VZn3Cu2 (P4/mmm, tetragonal) by r²SCAN => phonon-limited resistivity at 300 K 11.2 μΩ cm